{"formula": "the reaction Cu(hfac)* + H* → Cu* + Hhfac* on Al/Cu-terminated η2-CuAl(001) (axes b < c < a)", "case": "Hhfac: hexafluoroacetylacetone (enol), hfac: hexafluoroacetylacetonate", "xc": "r²SCAN+rVV10//rev-vdW-DF2", "remark": "this method puts whole depositions too far uphill", "ΔE_rxn (species adsorbed separately) [eV]": 0.61}
{"formula": "ordered Hf0.5Zr0.5O2", "sg": "Pc, #7", "case": "Ti_Hf-Sc_Hf complex, polar orthorhombic phase, Hf and Zr in alternate (001) planes, charge 0, spin 1/2, about C1 symmetry, nucleus: O with 1 Hf at 2.02 Å, 1 Zr at 2.13 Å and 1 Sc at 2.16 Å, 2.71 Å from the atom with the most spin", "xc": "DD-PBE0 on HSE06 geometries", "remark": "a lower, rearranged state exists", "isotropic ¹⁷O HFCC [MHz]": -6.35, "¹⁷O dipolar hyperfine coupling T (A∥ = a_iso + 2T) [MHz]": -6.91, "Voronoi spin population of the atom [electrons]": 0.039}